DFT (PBEsol) predicts that Ti_Si at the (112)[1-10] symmetric tilt grain boundary in C11b MoSi2 (areal solute density 1/0.82 nm⁻²) (remark: not checked against measurements; the solute relaxes over 1 Å off that site) has an E_seg,min (from a substitutional site in bulk MoSi2, negative if bound) of -1.41 eV.